Simulation summary

When the short-circuited Mo(110)/Pca2_1-Hf0.5Zr0.5O2(001)/Mo(110) heterostructure (8 cation planes thick, ordered alloy, bcc Mo strained to fit the film, abrupt single-domain model, polarization counted from cubic fluorite, with Pt in place of the metal of the electrode's first plane at its top interface, polarized toward the top interface, at the interface that the polarization points away from) is calculated with r²SCAN+rVV10 (remark: not checked against measurements; an electrode reconstructed), the areal number density of film O to electrode Mo contacts is 18.9 per nm², the shortest distance from a film oxygen atom to an electrode molybdenum atom is 2.05 Å, the avg. contact length, film O to electrode Mo is 2.18 Å, the areal number density of film Hf to electrode Mo contacts is 11.4 per nm², the shortest distance from a film hafnium atom to an electrode molybdenum atom is 2.97 Å and the avg. contact length, film Hf to electrode Mo is 3.39 Å.